Simulation summary

Task: estimate the r²SCAN result for the 36 Ga atoms in amorphous Ga-Zn mixed oxide with a molar Ga-to-Zn ratio of 1:1 (quenched structure 5, no defects) (remark: not checked against measurements; a learned potential made the glass).
Answer: standard deviation of per-atom Ga 1s binding-energy shifts in the initial-state approximation 0.25 eV, lowest initial-state Ga 1s core-level shift (CLS) with respect to the mean binding energy -0.45 eV and maximum ΔE_B(Ga 1s) (initial-state, relative to the atoms' mean) 0.43 eV